At the rVV10 level, a sheet of BiSbSe2Te in P21/m (1 layer) shows an energy of cleavage of 0.43 J m⁻².